r2SCAN+rVV10 run on perovskite SrTiO3 with 2 Na for Sr and 2 Ta for Ti in 8 formula units, one quasi-random cell, stress-free, space group Cm (remark: not checked against measurements) finished: average bond length at the Na sites = 2.710 Å, minimum Na bond distance d_min = 2.453 Å, effective coordination number (ECN) of sodium = 10.3, Δr_max(Na) from the ideal site = 0.16 Å, average bond length at the Sr sites = 2.701 Å, minimum Sr bond distance d_min = 2.550 Å